Calculated properties

PET-OMAD-S (machine-learned potential) gives Ti2GaSb3 (space group P-4m2) (remark: without LO-TO splitting) a highest optical phonon frequency at Γ of 258 1/cm. PET-OMAD-S (machine-learned potential) predicts that AlBaGa3 (space group #107) (remark: without LO-TO splitting) has a highest optical phonon frequency at Γ of 266 1/cm. DFT-PBEsol predicts that In2GaAlTe4 (space group C2) (remark: without LO-TO splitting) has a highest optical phonon frequency at Γ of 312 1/cm. DFT-r2SCAN predicts that Ag2TiSeTe2 (space group Cmc21) (remark: without LO-TO splitting) has a highest optical phonon frequency at Γ of 308 1/cm.